Si solute at the Σ11 (113)/[1-10] symmetrical tilt grain boundary of bcc Mo, solute coverage of one atom per 0.99 nm²
functional: r2SCAN
remark: this method missed its lab check
solute segregation energy to the lowest-energy site from a substitutional site in bulk Mo (negative if bound): -1.39 eV